First-principles data

| compound | case | method | remark | vertical -2 → -1 trap level referenced to the VBM of 4H-SiC [eV] | relaxation energy after the vertical transition from charge -2 to -1 [eV] | ΔQ between the relaxed geometries of charge states -1 and -2 [amu^½ Å] |
|---|---|---|---|---|---|---|
| interstitial carbon near the 4H-SiC(1$\bar{1}$00)/SiO$_{2}$ interface | 1.1 Å into the amorphous SiO2 from interface 1, bonded to 1 C + 1 O at charge +2, bonded to 1 O + 2 Si at charge -2 | HSE06 | one site in one model; one charge is only metastable; includes a wider rearrangement of the stack; the defect moves or rebonds away from this site; this method missed its lab check; includes rebonding | 2.16 | 1.33 | 8.7 |